{"formula": "orthorhombic GaMg2Si", "sg": "Amm2", "xc": "SevenNet-l3i5 (machine-learned potential)", "bulk modulus [GPa]": 58}
{"formula": "V2SiMoC4", "sg": "P3m1", "xc": "GGA-PBEsol", "lowest optical phonon at the zone centre (negative if imaginary) [cm⁻¹]": 83.74}
{"formula": "GeO", "sg": "P21/m", "xc": "rVV10", "volume [Å³ per atom]": 16.3}
{"formula": "monoclinic Si2Te3S", "sg": "Cm", "xc": "r²SCAN+D4", "mean electron mass [electron masses]": 0.55}
{"formula": "tetragonal Rb4SSe", "sg": "P4/mmm", "case": "+1% biaxial strain in the (001) plane", "xc": "WC", "energy relative to the unstrained cell [meV/atom]": 0.721, "mean in-plane stress, positive in tension [GPa]": 0.313}
{"formula": "Sc2TiNbGe2", "sg": "P-4m2", "xc": "WC", "density of states within about 0.2 eV of the Fermi level [states/eV per atom]": 0.853}
{"formula": "orthorhombic InY", "sg": "Cmcm", "xc": "RPA@r²SCAN", "remark": "doubtful: it includes the strain energy of another functional's geometry", "energy of formation [eV per atom]": -0.58}
{"formula": "rhombohedral AgZn", "sg": "R-3m", "case": "on the lattice of AuAg", "xc": "BEEF-vdW", "density of states within about 0.2 eV of the Fermi level [states/eV per atom]": 0.308, "mean Fermi velocity [10⁵ m/s]": 11.82}